At the optB88-vdW on rev-vdW-DF2 geometries level, an ordered monolayer of the phosphonic acid C11H25O4P (R-PO(OH)2 → RPO3H* + ½ H2, R = 11-hydroxyundecyl) on bare Ni(111) (remark: this kind of calculation missed its lab check) shows a most stable coverage by energy per molecule (among 3.21, 3.85 and 4.81) of 4.81 molecules/nm². According to BEEF-vdW on rev-vdW-DF2 geometries, an ordered monolayer of the sulfonic acid C18H38O3S (R-SO3H → RSO3* + H*, R = octadecyl, H* on a surface anion) on bare tetragonal SrTiO3(001), SrO-ended (remark: this kind of calculation missed its lab check) has a most stable coverage by energy per molecule (among 2.2, 3.3 and 4.95) of 2.20 molecules/nm².